Computed values

PBE+U run on NbVO4 in Pmma, NM calculation (remark: doubtful: the average over energy may be far from the value at the Fermi level itself, and can even change the other way) finished: density of states within about 0.4 eV of the Fermi level = 0.430 states/eV per atom
GFN1-xTB (tight binding) run on AlGa2PAs2 in Imm2, ε_biax = +0.5% in the (001) plane finished: energy relative to the unstrained cell = 0.330 meV/atom, mean in-plane stress, positive in tension = 0.457 GPa
DFT-LDA run on ordered In0.5Ga0.5Te, two-dimensional (2D) nanosheet finished: electron affinity = 4.09 eV
DFT (PBEsol) run on Tl2ClBr in Fd-3m finished: formation energy = -0.92 eV/atom